Within GGA-PBEsol, AuCo$_{2}$BiO$_{4}$ [C2/m, No. 12] (-3% biaxial strain in the (001) plane) (remark: doubtful) is found to have a strain energy E$_{s}$ of 20.59 meV/atom.
Within GFN1-xTB (tight binding), ordered AlP$_{0.5}$As$_{0.5}$ [R3m, No. 160] (+1.5% biaxial strain in the (0001) plane) is found to have a strain energy E$_{s}$ of 4.214 meV/atom and a mean in-plane stress (negative in compression) of 2.046 GPa.
ScInO$_{3}$ [R32, No. 155] (-1.5% biaxial strain in the (0001) plane) was studied in GGA-PBEsol, where its strain energy E$_{s}$ equals 5.929 meV/atom and its mean in-plane stress (negative in compression) equals -4.959 GPa.
SnSi2 [I-4m2] (-2.25% biaxial strain in the (001) plane) was studied in DFT-LDA, where its strain energy E$_{s}$ equals 10.44 meV/atom and its mean in-plane stress (negative in compression) equals -3.240 GPa.
aluminium arsenide (+1% biaxial strain in the (111) plane) was studied in GGA-PBE, where its strain energy E$_{s}$ equals 2.167 meV/atom and its mean in-plane stress (negative in compression) equals 1.461 GPa.
Sn4Se3S5 [Cm] (+2.25% biaxial strain in the (001) plane) was studied in PET-MAD-S 1.6+D3(BJ) (machine-learned potential), where its strain energy E$_{s}$ equals 10.88 meV/atom and its mean in-plane stress (negative in compression) equals 3.111 GPa.
WMo$_{3}$S$_{6}$Se$_{2}$ [P3m1, No. 156] (+4.5% biaxial strain in the (0001) plane, other dimensions held) was studied in PBE+D3(BJ), where its strain energy E$_{s}$ equals 55.01 meV/atom and its mean in-plane stress (negative in compression) equals 10.24 GPa.
Within MACE-MPA-0 (machine-learned potential), Pb$_{2}$TiSnO$_{6}$ [Pmm2, No. 25] (+1.5% biaxial strain in the (010) plane) is found to have a strain energy E$_{s}$ of 3.163 meV/atom and a mean in-plane stress (negative in compression) of 2.346 GPa.
Within GGA-PBEsol, a sheet of In2TeSe (-1.5% biaxial strain in its plane) is found to have a strain energy E$_{s}$ of 3.535 meV/atom and an average in-plane stress (tensile positive) of -1.017 N/m.
ordered In$_{0.5}$Ga$_{0.5}$N [Cm, No. 8] (-1.5% uniaxial strain along [010]) was studied in SevenNet-l3i5 (machine-learned potential), where its strain energy E$_{s}$ equals 1.769 meV/atom and its uniaxial stress (+ tensile, − compressive) equals -2.745 GPa.
Within GGA-PBE, SrPbZrTiO$_{6}$ [F$\bar{4}$3m, No. 216] (+3.6% biaxial strain in the (001) plane) is found to have a strain energy E$_{s}$ of 31.66 meV/atom and a mean in-plane stress (negative in compression) of 9.870 GPa.
A freestanding sheet of ScFeCl$_{6}$ (+1% biaxial strain in its plane) was studied in MACE-MPA-0 (machine-learned potential), where its strain energy E$_{s}$ equals 0.762 meV/atom and its average in-plane stress (tensile positive) equals 0.271 N/m.
Sc2Ge2Te5 [P-3m1] (+4.5% biaxial strain in the (0001) plane) was studied in rev-vdW-DF2, where its strain energy E$_{s}$ equals 27.50 meV/atom and its mean in-plane stress (negative in compression) equals 3.239 GPa.
Within DFT-LDA, LaAlSi [I41md] (+2.4% biaxial strain in the (001) plane, other dimensions held) is found to have a strain energy E$_{s}$ of 13.75 meV/atom and a mean in-plane stress (negative in compression) of 4.044 GPa.
CsSnBrI$_{2}$ perovskite [P4/mmm, No. 123] (-0.75% biaxial strain in the (001) plane) was studied in GGA-PBEsol (remark: doubtful), where its strain energy E$_{s}$ equals 0.839 meV/atom.
Within MACE-MPA-0 (machine-learned potential), T′-lanthanum copper oxide [I4/mmm, No. 139] (+0.75% shear strain between [100] and [001]) is found to have a strain energy E$_{s}$ of 0.092 meV/atom and a shear stress τ of 0.267 GPa.
Within CHGNet 0.3.0 (machine-learned potential), nickel (+2.4% biaxial strain in the (111) plane, other dimensions held) is found to have a strain energy E$_{s}$ of 17.17 meV/atom and a mean in-plane stress (negative in compression) of 9.478 GPa.
zinc silicon nitride [P3m1, No. 156] (-0.75% biaxial strain in the (0001) plane) was studied in PET-OMat-S (machine-learned potential), where its strain energy E$_{s}$ equals 1.403 meV/atom and its mean in-plane stress (negative in compression) equals -2.814 GPa.
Within DFT-LDA, Al$_{3}$AsSb$_{2}$ [Imm2, No. 44] (+1.6% biaxial strain in the (001) plane) is found to have a strain energy E$_{s}$ of 3.598 meV/atom and a mean in-plane stress (negative in compression) of 1.365 GPa.
Within PET-OMat-S (machine-learned potential), Ba2FeNbO6 [P4/mmm] (+3% biaxial strain in the (001) plane) (remark: not the ground state) is found to have a strain energy E$_{s}$ of 20.53 meV/atom and a mean in-plane stress (negative in compression) of 7.506 GPa.
AlBNP [P$\bar{6}$m2, No. 187] (+1.5% shear strain between [1-100] and [11-20]) was studied in PBE+D3(BJ), where its strain energy E$_{s}$ equals 1.376 meV/atom and its shear stress τ equals 2.100 GPa.
Cu$_{2}$InGaO$_{4}$ [P$\bar{6}$m2, No. 187] (+0.75% uniaxial strain along [0001]) was studied in GGA-PBE, where its strain energy E$_{s}$ equals 0.640 meV/atom and its uniaxial stress (+ tensile, − compressive) equals 2.213 GPa.
Mo$_{4}$Se$_{4}$TeS$_{3}$ [Cm, No. 8] (+3% uniaxial strain along [100], other dimensions held) was studied in PET-OMAD-S+D3(BJ) (machine-learned potential), where its strain energy E$_{s}$ equals 4.025 meV/atom and its uniaxial stress (+ tensile, − compressive) equals 2.119 GPa.
NaSr$_{3}$BiO$_{6}$ [R$\bar{3}$c, No. 167] (+2.4% uniaxial strain along [1-100], other dimensions held) was studied in MACE-MPA-0 (machine-learned potential), where its strain energy E$_{s}$ equals 2.982 meV/atom and its uniaxial stress (+ tensile, − compressive) equals 2.385 GPa.
Na$_{2}$BiSbO$_{6}$ [R3, No. 146] (-0.5% biaxial strain in the (0001) plane) was studied in PET-OMat-S (machine-learned potential), where its strain energy E$_{s}$ equals 0.510 meV/atom and its mean in-plane stress (negative in compression) equals -1.151 GPa.
Within r2SCAN meta-GGA, a sheet of In6Se5S (-1% uniaxial strain along a shortest lattice vector) is found to have a strain energy E$_{s}$ of 0.600 meV/atom and a uniaxial membrane stress (negative in compression) of -0.559 N/m.
YSc$_{2}$GaN$_{4}$ [C2/m, No. 12] (-3.6% uniaxial strain along [001], other dimensions held) was studied in MACE-MPA-0 (machine-learned potential), where its strain energy E$_{s}$ equals 18.69 meV/atom and its uniaxial stress (+ tensile, − compressive) equals -14.72 GPa.
Within MACE-MPA-0 (machine-learned potential), Fe$_{4}$Co$_{3}$Pd [Im$\bar{3}$m, No. 229] (+3.6% shear strain between [001] and [110]) is found to have a strain energy E$_{s}$ of 6.913 meV/atom and a shear stress τ of 5.001 GPa.
LuCoGa$_{5}$ [P4/mmm, No. 123] (-3% uniaxial strain along [001], other dimensions held) was studied in SevenNet-l3i5 (machine-learned potential), where its strain energy E$_{s}$ equals 7.247 meV/atom and its uniaxial stress (+ tensile, − compressive) equals -4.688 GPa.
Within SevenNet-l3i5 (machine-learned potential), Fe3CoPt3Ni5 [Pmm2] (-2.25% biaxial strain in the (001) plane, other dimensions held) is found to have a strain energy E$_{s}$ of 17.63 meV/atom and a mean in-plane stress (negative in compression) of -10.49 GPa.
Hf$_{3}$Zr$_{2}$S$_{5}$Te$_{5}$ [P3m1, No. 156] (+1% biaxial strain in the (0001) plane) was studied in PBE+D3(BJ), where its strain energy E$_{s}$ equals 1.664 meV/atom and its mean in-plane stress (negative in compression) equals 1.165 GPa.
Within r2SCAN+D3(BJ), ordered GaSe$_{0.25}$S$_{0.75}$ [P3m1, No. 156] (-0.8% biaxial strain in the (0001) plane) is found to have a strain energy E$_{s}$ of 1.421 meV/atom and a mean in-plane stress (negative in compression) of -1.178 GPa.